Computed values

Crystal	Case	Method	Remark	Gibbs free energy barrier at 25 °C (largest rise from the reactants or any preceding minimum) [kJ/mol]	Base-10 logarithm of the per-bond Eyring rate in s⁻¹ at 25 °C and a pre-associated etchant concentration of 1 mol L⁻¹
the aqueous cleavage of the In-As bond of In(OH)2(H2O)-AsH2 (a cluster model of InAs) by HCl	3 further explicit waters, etchant at 1 mol/L, its parts already together, a path on which the metal first binds the new group	LC-ωPBE-D3(BJ)/SMD//B3LYP-D4	this method missed its lab check; the metal has fewer neighbors than in many solids, so may react far more easily than its film; the metal may hold too few waters; ωB97M-V's barriers on metals are below measured ones	86.3	-2.3